1. fluorite calcium fluoride, substitutional P on the Ca site: r2SCAN (remark: this charge state isn't settled) distance of the P atom from the lattice site, charge +1 0.02 Å, distance of the P atom from the lattice site, charge 0 0.19 Å